Simulation summary

| formula | case | functional | maximum Cl-Ga-O angle [degrees] |
|---|---|---|---|
| gaseous GaCl3(thf) | name: trichloro(tetrahydrofuran)gallium | ωB97X-D3(BJ) | 102 |